Simulation summary

r2SCAN predicts that monoclinic AlHf<sub>3</sub>NiPdPtSbSn [Cm, No. 8] has a shear modulus of 72 GPa and a Young's modulus of 184 GPa. r2SCAN+U predicts that monoclinic As<sub>3</sub>Cu<sub>2</sub>Mn<sub>3</sub>O<sub>12</sub> [C2/c, No. 15] has a shear modulus of 36 GPa and a Young's modulus of 99 GPa. r2SCAN predicts that Lu2Cr3O12 [Fddd] has a shear modulus of 34 GPa and a Young's modulus of 89 GPa. r2SCAN gives rhombohedral HfNSb [R-3m, No. 166] a shear modulus of 14 GPa and a Young's modulus of 38 GPa. PBEsol gives ZrIrPt2 [P4/mmm] a shear modulus of 134 GPa and a Young's modulus of 344 GPa. r2SCAN predicts that BaPdGe3 [I4mm] has a shear modulus of 38 GPa and a Young's modulus of 98 GPa. r2SCAN gives monoclinic CsO<sub>8</sub>Ti<sub>5</sub> [Pm, No. 6] a shear modulus of 38 GPa and a Young's modulus of 103 GPa. r2SCAN predicts that cubic Ni<sub>2</sub>SbTi [Fm-3m, No. 225] has a shear modulus of 38 GPa and a Young's modulus of 107 GPa.